Computed values

Q: What does r2SCAN meta-GGA give for the recoil ejection of Ge from the surface of bare Ge(100), with buckled dimers (p(2×2)) (kick along the outward normal to the Ge atom, which has 3 Ge-Ge bonds to the surface and is outermost, 1.28 nm² cell at 0 K)?
A: The mean length of its Ge-Ge bonds to the surface (before the kick) is 2.53 Å.

Q: What does dielectric-dependent range-separated hybrid r2SCAN give for monolayer puckered SnS (free-standing) containing Cl_S (remark: the defect holds the carrier little better than the perfect sheet does; an unsure charge correction; such values missed their lab check)?
A: The (−/2−) level relative to the valence band maximum is 3.03 eV, the (−/2−) level's depth below the conduction band minimum is 0.05 eV and the defect level ε(-1/-2) with respect to the vacuum level is -2.64 eV.

Q: What does DD-r2SCAN give for a Cu interstitial defect in gallium arsenide (lowest-energy configuration for each charge state)?
A: The relaxation volume (charge state +1, electron reservoir at the VBM) is 9.5 Å³, the relaxation volume at charge +1, Fermi level at the bottom of the conduction band is 27.8 Å³, the biaxial strain coefficient of the formation energy ((001) plane, tensile strain positive) in charge state +1, Fermi energy at the valence-band maximum is -51 meV/% and the dE^f/dε under [110] uniaxial tension, charge state +1, E_F = E_V is -25 meV/%.

Task: estimate the RPBE result for a 5-atom Al cluster on Ti(0001) (unreacted with the surface) (remark: the same calculation in r2SCAN+rVV10 missed its lab check; a larger cell may hold a lower, longer shape; the slab's magnetism may be an artefact).
Answer: energy of the heaped or upright form less the flat-lying form 1.28 eV

Task: estimate the HISS result for O-deficient site (V_O) with 2 H added, close to the a-HfO2/a-SiO2 interface (0.3 Å into the a-HfO2 from interface 1) (remark: one site in one model; a metastable level in HSE06; the same calculation in HSE06 missed its lab check).
Answer: +2/+1 trap level above the valence band edge of amorphous HfO2 5.13 eV, +1/0 trap level above the valence band edge of amorphous HfO2 1.70 eV and -1/-2 trap level above the valence band edge of amorphous HfO2 4.74 eV

Task: estimate the DFT-LDA result for a stack of α-In2Se3-type In2S3 (fourfold side down), α-In2Se3-type In2S3 (fourfold side up) and α-In2Se3-type In2S3 (fourfold side down) (bottom to top) in AbBcA BaCcB CaAbC stacking (stacking written from the bottom layer up, anion sites capitalized) (remark: not checked against measurements).
Answer: unit-cell parameter frozen at the single-layer value 3.824 Å, electrostatic potential step Δφ across the slab (vacuum above minus below) -1508.3 mV and out-of-plane 2D polarization (positive upward) -13.355 pC/m

Q: What does HSE06 ΔSCF on r2SCAN+rVV10 geometries give for a surface Hf atom (bonded to 6 O, and to N of the adsorbate; 1.7 Å below the adsorbate-free surface's top heavy atom; one of 2 alike) beside the adsorbed product of the step O-H* + Hf(NEt2)4 → O-Hf(NEt2)3* + HNEt2 on monoclinic HfO2(-111) hydroxylated to 2.3 bridged and 2.3 terminal OH groups/nm² (areal coverage of 0.76 per square nanometer) (remark: its lab check passed, but had no case like this; its calibration, in a metal, may not carry over; the product may have lower forms; less sure for a transition metal in a compound)?
A: The E_B(Hf 4f7/2) (adsorbate-free surface E_vac = 0, calibrated to one experimental line) is 21.36 eV.

Q: What does HISS give for an O vacancy with added 2 F near the interface of amorphous SiO2 on amorphous InGaZnO4 (model 2) (2.3 Å into the amorphous InGaZnO4 from interface 1) (remark: one site in one model; the defect moves or rebonds away from this site; an unsure charge correction; a lower structure may be missing; not checked against measurements)?
A: The E_b relative to 2 free F atoms (positive if bound), E_F at the VBM of a-InGaZnO4 is 2.23 eV, the E_b relative to 2 free F atoms (positive if bound), E_F at midgap of a-InGaZnO4 is 5.78 eV and the energy released on binding 2 free F atoms, for E_F = E_CBM of amorphous InGaZnO4 is 9.34 eV.

Q: What does HSE06-D3//r2SCAN+rVV10 give for W(NtBu)2(NMe2)2 adsorbed on a free monolayer of MoS2 (intact molecule, surface coverage 0.72 nm^-2) (remark: not checked against measurements)?
A: The E_ads (negative for stable adsorption) is -1.22 eV.

Q: What does transition-state theory with Eckart tunneling on PBE0-D3(BJ)//ωB97X-D3(BJ) (ωB97X-V for some structures) give for the gas-phase reaction Ru(cymene) + Si(OH)(NH2)3 → RuH(OSi(NH2)3)(cymene) (second reactant: a molecular model of a silanol on nitride; surface modeled: silicon nitride; cymene: p-cymene) (remark: not checked against measurements; another of the model's groups binds in the highest saddle, which may lie too low; needs a change of spin, so may be far slower; overstated, as the saddle lies below the reactants)?
A: The log10 k_HPL (singlet pathway, T = 100 °C, k in cm³/molecule/s) is -9.6, the log10 k_HPL (singlet pathway, T = 200 °C, k in cm³/molecule/s) is -9.6, the log10 k_HPL (singlet pathway, T = 300 °C, k in cm³/molecule/s) is -10.5 and the log10 k_HPL (singlet pathway, T = 400 °C, k in cm³/molecule/s) is -11.6.

Q: What does rev-vdW-DF2 give for an adlayer of EtCp on Si-terminated CoSi2(111) (supercell area of 1.49 nm²) (remark: lies above a mixture of thinner and denser layers in rev-vdW-DF2)?
A: The work function of the adsorbate-covered surface at 3.4 per nm² is 3.71 eV and the mean Bader partial charge summed over each adsorbate, at 3.4 adsorbates per square nanometer is -0.96 e.

Task: estimate the r2SCAN ΔSCF result for a Ga atom (neighbours O at 1.82, 1.83, 1.84 and 1.93 Å; nearest metal Ga at 3.09 Å) in amorphous InGaZnO_x (In/Ga/Zn molar ratio 1/3/2) (pristine structure from quench run 5) (remark: not checked against measurements; a learned potential made the glass).
Answer: E_B(Ga 2p) − ⟨E_B(Ga 2p, defect-free film)⟩ -0.11 eV

Task: estimate the HSE06 on r2SCAN geometries result for an O atom (bonded to 3 Ga; 2.87 Å from the defect) at interstitial H (charge -1; as a hydroxyl; nearest metals Ga at 2.4 Å, Zn at 2.6 Å, Ga at 2.6 Å, Ga at 2.6 Å and In at 2.9 Å) in amorphous InGaZnO_x (In/Ga/Zn molar ratio 2/1/1) (remark: such values missed their lab check; a learned potential made the glass; the structure isn't a minimum in HSE06; metals trap two of the electrons, and in HSE06 such forms are almost never as stable as charge +1; includes a lasting rearrangement of the glass).
Answer: ¹⁷O NMR quadrupolar coupling parameter C_Q 5.01 MHz

Task: estimate the r2SCAN+rVV10 result for the reaction MoCp2H2 → MoH2(C5H5)* + C5H5* (MoCp2H2 = bis(cyclopentadienyl)dihydridomolybdenum) on bare TiN(100) slab (surface cell area 1.16 nm²) (remark: not checked against measurements).
Answer: ΔE, separated reactants → adsorbed products -2.32 eV

Q: What does PBEsol + transition-state theory with r2SCAN vibrations give for a native Si interstitial in scandium monosilicide in Cmcm (remark: the same calculation in r2SCAN missed its lab check on diffusion in compounds; a lower path may exist)?
A: The log₁₀ of the defect's own diffusivity parallel to b (cm²/s, not multiplied by defect concentration) at 300 °C is -18.5.

Q: What does harmonic transition-state theory on RPBE//rev-vdW-DF2 give for dissociation of adsorbed SiF2I into SiFI* and F* on Si-terminated TaSi2(10-12)?
A: The log10 k_f(200 °C) in s⁻¹ is 6.2, the log10 k_f(300 °C) in s⁻¹ is 7.3, the log10 k_f(400 °C) in s⁻¹ is 8.1 and the common logarithm of the rate constant of the back reaction in s⁻¹ per site, at 300 °C and unit coverages is 10.5.